| Crystal | Symmetry | Theory | Result |
|---|---|---|---|
| Sr2YCu2CoO7 | Fmmm | r2SCAN+U | number of electrons in occupied 4d states per Y atom 1.2; centre of gravity of the occupied Y 4d states with respect to the top of the valence band -3.44 eV; number of electrons in occupied 3d states per Cu atom 9.2; centre of gravity of the occupied Cu 3d states with respect to the top of the valence band -3.80 eV; number of electrons in occupied 3d states per Co atom 6.9; centre of gravity of the occupied Co 3d states with respect to the top of the valence band -4.22 eV |
| MoO4Zn | P-1 | r²SCAN | number of electrons in occupied 3d states per Zn atom 9.9; centre of gravity of the occupied Zn 3d states with respect to the top of the valence band -3.84 eV; number of electrons in occupied 4d states per Mo atom 3.4; centre of gravity of the occupied Mo 4d states with respect to the top of the valence band -3.80 eV; number of electrons in occupied 2p states per O atom 4.9; centre of gravity of the occupied O 2p states with respect to the top of the valence band -2.30 eV |
| CuPdScZr | F-43m | r²SCAN | number of electrons in occupied 3d states per Cu atom 9.7; centroid of the occupied Cu 3d PDOS (EF = 0) -3.34 eV |
| La3Pd3Au | C2/m | r²SCAN | number of electrons in occupied 5d states per La atom 2.1; centroid of the occupied La 5d PDOS (EF = 0) -2.24 eV; number of electrons in occupied 4f states per La atom 0.2; centroid of the occupied La 4f PDOS (EF = 0) -2.28 eV; number of electrons in occupied 4d states per Pd atom 9.3; centroid of the occupied Pd 4d PDOS (EF = 0) -3.12 eV |
| Br6MnNaNp | P-31c | r2SCAN+U | number of electrons in occupied 3d states per Mn atom 5.2; centre of gravity of the occupied Mn 3d states with respect to the top of the valence band -3.83 eV; number of electrons in occupied 6d states per Np atom 1.7; number of electrons in occupied 5f states per Np atom 4.2; centre of gravity of the occupied Np 5f states with respect to the top of the valence band -0.30 eV; number of electrons in occupied 4p states per Br atom 5.5 |
| CsF3MoO2 | Imma | r²SCAN | number of electrons in occupied 2p states per F atom 5.6; centre of gravity of the occupied F 2p states with respect to the top of the valence band -2.92 eV |
| Br2HgO2Ra2 | C2/m | r2SCAN+rVV10 | number of electrons in occupied 5d states per Hg atom 9.6; centre of gravity of the occupied Hg 5d states with respect to the top of the valence band -5.40 eV; number of electrons in occupied 2p states per O atom 5.3; centre of gravity of the occupied O 2p states with respect to the top of the valence band -1.15 eV; number of electrons in occupied 4p states per Br atom 5.8; centre of gravity of the occupied Br 4p states with respect to the top of the valence band -1.50 eV |
| C6H6CuIN2O | P21/c | r2SCAN+rVV10 | number of electrons in occupied 3d states per Cu atom 9.8; centre of gravity of the occupied Cu 3d states with respect to the top of the valence band -1.57 eV; number of electrons in occupied 2p states per C atom 2.5; centre of gravity of the occupied C 2p states with respect to the top of the valence band -6.82 eV; number of electrons in occupied 2p states per O atom 4.4; centre of gravity of the occupied O 2p states with respect to the top of the valence band -6.43 eV |
| BiCdSb | C2/m | r2SCAN+rVV10 | number of electrons in occupied 5s states per Sb atom 1.8; centroid of the occupied Sb 5s PDOS (EF = 0) -9.13 eV; number of electrons in occupied 5p states per Sb atom 3.6; centroid of the occupied Sb 5p PDOS (EF = 0) -2.79 eV |
| Br6CsCuTc | P312 | r2SCAN+rVV10 | number of electrons in occupied 4p states per Br atom 5.4; centre of gravity of the occupied Br 4p states with respect to the top of the valence band -3.33 eV |
| Cu2PdSr | Pmmn | r²SCAN | number of electrons in occupied 4d states per Pd atom 9.6; centroid of the occupied Pd 4d PDOS (EF = 0) -3.00 eV; number of electrons in occupied 3d states per Cu atom 9.8; centroid of the occupied Cu 3d PDOS (EF = 0) -2.82 eV |
| HfMoSn | I4mm | r²SCAN | number of electrons in occupied 5p states per Sn atom 2.7; centroid of the occupied Sn 5p PDOS (EF = 0) -3.51 eV |
| AsBa | C2/m | r2SCAN+rVV10 | number of electrons in occupied 5p states per Ba atom 6.0; centre of gravity of the occupied Ba 5p states with respect to the top of the valence band -14.03 eV; number of electrons in occupied 4s states per As atom 1.8; centre of gravity of the occupied As 4s states with respect to the top of the valence band -10.34 eV; number of electrons in occupied 4p states per As atom 4.5; centre of gravity of the occupied As 4p states with respect to the top of the valence band -2.40 eV |
| BaF8Sn2V | P-1 | r2SCAN+U | number of electrons in occupied 3d states per V atom 3.4; centre of gravity of the occupied V 3d states with respect to the top of the valence band -0.65 eV; number of electrons in occupied 2p states per F atom 5.6; centre of gravity of the occupied F 2p states with respect to the top of the valence band -5.99 eV |
| BeH4O4Sr | I41/acd | r²SCAN | number of electrons in occupied 2p states per O atom 5.1; centre of gravity of the occupied O 2p states with respect to the top of the valence band -2.09 eV; number of electrons in occupied 1s states per H atom 0.3; centre of gravity of the occupied H 1s states with respect to the top of the valence band -5.15 eV |
| monoclinic CeNbO4 | - | r2SCAN+U | number of electrons in occupied 5d states per Ce atom 1.1; centre of gravity of the occupied Ce 5d states with respect to the top of the valence band -5.53 eV; number of electrons in occupied 4f states per Ce atom 1.2; centre of gravity of the occupied Ce 4f states with respect to the top of the valence band -0.42 eV; number of electrons in occupied 4d states per Nb atom 2.6; centre of gravity of the occupied Nb 4d states with respect to the top of the valence band -6.07 eV |
| C3Ca3CoN3 | P63/m | r²SCAN | number of electrons in occupied 3d states per Co atom 7.9; centre of gravity of the occupied Co 3d states with respect to the top of the valence band -1.99 eV; number of electrons in occupied 2p states per C atom 2.9; centre of gravity of the occupied C 2p states with respect to the top of the valence band -5.53 eV; number of electrons in occupied 2p states per N atom 4.1; centre of gravity of the occupied N 2p states with respect to the top of the valence band -5.11 eV |
| I3La4Si4 | C2/m | r2SCAN+rVV10 | number of electrons in occupied 5p states per I atom 5.2; centroid of the occupied I 5p PDOS (EF = 0) -4.15 eV |
| Cu8O7 | I-4m2 | r2SCAN+U | number of electrons in occupied 3d states per Cu atom 9.4; centroid of the occupied Cu 3d PDOS (EF = 0) -4.43 eV; number of electrons in occupied 2p states per O atom 5.1; centroid of the occupied O 2p PDOS (EF = 0) -4.84 eV |
| Ga2Ir4Sr3 | C2/m | r²SCAN | number of electrons in occupied 5d states per Ir atom 8.2; centroid of the occupied Ir 5d PDOS (EF = 0) -2.78 eV; number of electrons in occupied 4s states per Ga atom 1.4; centroid of the occupied Ga 4s PDOS (EF = 0) -7.11 eV; number of electrons in occupied 4p states per Ga atom 2.5; centroid of the occupied Ga 4p PDOS (EF = 0) -3.28 eV |
| Ba3In2Pt4Zn2 | P-3m1 | r²SCAN | number of electrons in occupied 5s states per In atom 1.4; centroid of the occupied In 5s PDOS (EF = 0) -5.40 eV; number of electrons in occupied 5p states per In atom 1.9; centroid of the occupied In 5p PDOS (EF = 0) -3.41 eV |
| ordered Rb0.5Li0.5BeCl3 | R-3 | r2SCAN+rVV10 | number of electrons in occupied 4p states per Rb atom 6.0; centre of gravity of the occupied Rb 4p states with respect to the top of the valence band -8.04 eV; number of electrons in occupied 3p states per Cl atom 5.5; centre of gravity of the occupied Cl 3p states with respect to the top of the valence band -1.15 eV |
| LaO6PuSr2 | P21/c | r2SCAN+U | number of electrons in occupied 5f states per Pu atom 4.6; centre of gravity of the occupied Pu 5f states with respect to the top of the valence band -1.45 eV; number of electrons in occupied 2p states per O atom 4.9; centre of gravity of the occupied O 2p states with respect to the top of the valence band -1.92 eV |
| AsLaPd | P-6m2 | r²SCAN | number of electrons in occupied 4s states per As atom 1.5; centroid of the occupied As 4s PDOS (EF = 0) -11.29 eV; number of electrons in occupied 4p states per As atom 3.8; centroid of the occupied As 4p PDOS (EF = 0) -3.19 eV |
| La2Ag2In3 | Cmcm | r²SCAN | number of electrons in occupied 5d states per La atom 2.1; centroid of the occupied La 5d PDOS (EF = 0) -1.65 eV; number of electrons in occupied 4f states per La atom 0.1; centroid of the occupied La 4f PDOS (EF = 0) -1.10 eV; number of electrons in occupied 4d states per Ag atom 9.7; centroid of the occupied Ag 4d PDOS (EF = 0) -4.83 eV |
| Ba2GaSn6 | Fm-3m | r²SCAN | number of electrons in occupied 5p states per Ba atom 6.0; centroid of the occupied Ba 5p PDOS (EF = 0) -14.00 eV; number of electrons in occupied 4s states per Ga atom 1.5; centroid of the occupied Ga 4s PDOS (EF = 0) -5.25 eV; number of electrons in occupied 4p states per Ga atom 1.9; centroid of the occupied Ga 4p PDOS (EF = 0) -4.13 eV |
| AsCHfV | P63mc | r²SCAN | number of electrons in occupied 5d states per Hf atom 3.1; number of electrons in occupied 3d states per V atom 3.8; centroid of the occupied V 3d PDOS (EF = 0) -2.49 eV; number of electrons in occupied 2p states per C atom 3.3; centroid of the occupied C 2p PDOS (EF = 0) -3.89 eV; number of electrons in occupied 4s states per As atom 1.6 |
| Al4MgO8V | R3m | r2SCAN+U | number of electrons in occupied 3p states per Al atom 0.7; centre of gravity of the occupied Al 3p states with respect to the top of the valence band -7.37 eV; number of electrons in occupied 3d states per V atom 3.6; centre of gravity of the occupied V 3d states with respect to the top of the valence band -1.03 eV; number of electrons in occupied 2p states per O atom 5.2; centre of gravity of the occupied O 2p states with respect to the top of the valence band -6.15 eV |
| Pt2Sb2ScY | Pm | r²SCAN | number of electrons in occupied 4d states per Y atom 2.2; centre of gravity of the occupied Y 4d states with respect to the top of the valence band -3.13 eV; number of electrons in occupied 3d states per Sc atom 1.8; centre of gravity of the occupied Sc 3d states with respect to the top of the valence band -2.62 eV; number of electrons in occupied 5d states per Pt atom 9.0; centre of gravity of the occupied Pt 5d states with respect to the top of the valence band -4.01 eV |
| In3NbTi4 | I4/mmm | r²SCAN | number of electrons in occupied 3d states per Ti atom 2.9; centroid of the occupied Ti 3d PDOS (EF = 0) -1.33 eV; number of electrons in occupied 4d states per Nb atom 4.5; centroid of the occupied Nb 4d PDOS (EF = 0) -1.45 eV; number of electrons in occupied 5s states per In atom 1.1; centroid of the occupied In 5s PDOS (EF = 0) -6.30 eV |
| Au2BaCaMg | I-4m2 | r²SCAN | number of electrons in occupied 5p states per Ba atom 6.0; centroid of the occupied Ba 5p PDOS (EF = 0) -14.18 eV; number of electrons in occupied 5d states per Au atom 9.8; centroid of the occupied Au 5d PDOS (EF = 0) -4.80 eV |
| F7LuRh | P21 | r²SCAN | number of electrons in occupied 2p states per F atom 5.5; centre of gravity of the occupied F 2p states with respect to the top of the valence band -3.63 eV |